compound	case	method	remark	result
RhO(acac)* → Rh(acac)* + O* on the Rh(100) surface	acac: acetylacetonate	harmonic transition-state theory on RPBE//rev-vdW-DF2	-	decadic logarithm of the forward rate coefficient in s⁻¹ at 200 °C 6.5; decadic logarithm of the forward rate coefficient in s⁻¹ at 300 °C 7.7; decadic logarithm of the forward rate coefficient in s⁻¹ at 400 °C 8.5; log10 of the reverse rate constant in s⁻¹ at 300 °C, per site at unit coverages 7.6
the reaction MoO2F2* → MoOF2* + O* on Mo(110) precovered with 10.7 Si per nm²	1.12 nm² cell	harmonic transition-state theory on optB88-vdW//rev-vdW-DF2	the same calculation in rev-vdW-DF2 missed its lab check on clean surfaces' barriers; the surface itself rearranges; an adsorbed state may be short-lived; the barrier may be too high, as the path starts above the reactants' lowest state; may be too fast, as any rise to the separated fragments isn't counted	decadic logarithm of the forward rate coefficient in s⁻¹ at 200 °C 1.2; decadic logarithm of the forward rate coefficient in s⁻¹ at 300 °C 3.3; decadic logarithm of the forward rate coefficient in s⁻¹ at 400 °C 4.8
surface reaction Ru(cyclo[CCHCHCHCH])(C$_2$H$_5$)(CO)$_2$_ads → Ru(C$_2$H$_5$)(CO)$_2$_ads + cyclo[CCHCHCHCH]_ads on Ru(10$\bar{1}$1)	-	harmonic transition-state theory on r2SCAN+rVV10//rev-vdW-DF2	the same calculation in rev-vdW-DF2 missed its lab check on barriers; a ligand is bound by another atom than usual; an adsorbate's ring lies on the surface, and has nearly left its metal	decadic logarithm of the forward rate coefficient in s⁻¹ at 200 °C 4.2; decadic logarithm of the forward rate coefficient in s⁻¹ at 300 °C 6.0; decadic logarithm of the forward rate coefficient in s⁻¹ at 400 °C 7.2
loss of one O atom from adsorbed N$_2$O to the Ir(111) surface, leaving N$_2$* and O*, at a PF$_3$ precoverage of 2.9 per nm²	1.03 nm² cell	harmonic transition-state theory on r2SCAN+rVV10//rev-vdW-DF2	the same calculation in rev-vdW-DF2 missed its lab check on clean surfaces' barriers	decadic logarithm of the forward rate coefficient in s⁻¹ at 200 °C 12.2; decadic logarithm of the forward rate coefficient in s⁻¹ at 300 °C 12.3; decadic logarithm of the forward rate coefficient in s⁻¹ at 400 °C 12.4; log10 of the reverse rate constant in s⁻¹ at 300 °C, per site at unit coverages -8.3; log10 of the reactive uptake coefficient at 300 °C, excluding site blocking by the layer 0.0
SiHCl$_3$* → SiCl$_3$* + H* on Br-precovered, Si-terminated tetragonal MoSi$_2$(112) (6.5 Br/nm²)	1.24 nm² cell	harmonic transition-state theory on optB88-vdW//rev-vdW-DF2	the same calculation in rev-vdW-DF2 missed its lab check on clean surfaces' barriers; the surface itself rearranges; the layer rearranges into a lower form than its reference; the layer has a lower arrangement that the search missed; counts from the reactant's rearranged layer; the top may be too high, as its layer is in a higher form than the reactant's; may be too fast, as any rise to the separated fragments isn't counted	decadic logarithm of the forward rate coefficient in s⁻¹ at 200 °C -5.1; decadic logarithm of the forward rate coefficient in s⁻¹ at 300 °C -2.1; decadic logarithm of the forward rate coefficient in s⁻¹ at 400 °C 0.0
the reaction RuH(PF3)3* → Ru(PF3)3* + H* on Al/Ru-terminated RuAl(110)	-	harmonic transition-state theory on rev-vdW-DF2	this method missed its lab check on barriers; the saddle has no imaginary mode on a rigid slab	decadic logarithm of the forward rate coefficient in s⁻¹ at 200 °C 12.8; decadic logarithm of the forward rate coefficient in s⁻¹ at 300 °C 12.8; decadic logarithm of the forward rate coefficient in s⁻¹ at 400 °C 12.8; log10 of the reverse rate constant in s⁻¹ at 300 °C, per site at unit coverages 11.1
the reaction Ni(CH2CHCH2)2* → Ni(CH2CHCH2)* + CH2CHCH2* on Al/Ni-terminated NiAl(110) precovered with 5.3 C2H5 per nm²	0.94 nm² cell	harmonic transition-state theory on rev-vdW-DF2	this method missed its lab check on clean surfaces' barriers; the layer has a lower arrangement that the search missed; the layer rearranges into a higher form than its reference, and a lower one may exist; may be too fast, as any rise to the separated fragments isn't counted	decadic logarithm of the forward rate coefficient in s⁻¹ at 200 °C -6.0; decadic logarithm of the forward rate coefficient in s⁻¹ at 300 °C -2.9; decadic logarithm of the forward rate coefficient in s⁻¹ at 400 °C -0.7; log10 of the reactive uptake coefficient at 300 °C, excluding site blocking by the layer -15.5